DFT results

compound; system; method; remark; Wiberg bond index of the Ge–Te bond to the leaving group; charge of the central Ge in Knizia's intrinsic atomic orbital scheme [e]; intrinsic atomic orbital (IAO) charge of the departing tellurium [e]; bond order (Wiberg) of the nascent Ge–O bond
transition state in the aqueous cleavage of the Ge-Te bond of GeH2(OH)-TeGeH3 (a cluster model of GeTe) by H3PO4; "3 further explicit waters, etchant at 1 mol/L, direct path with no adduct; at this point: Ge-O forms and Ge-Te breaks"; ωB97M-V/SMD//B3LYP-D4; the vibrations don't confirm a saddle; 0.10; 1.16; -0.77; 0.62